Calculated properties

formula	symmetry	functional	mean Bader charge (Ba) [e]	mean Bader charge (Eu) [e]	mean Bader charge (Si) [e]	mean Bader charge (O) [e]
Eu2BaSi3O10	P2_1/m, monoclinic	r2SCAN meta-GGA	1.67	2.17	3.31	-1.60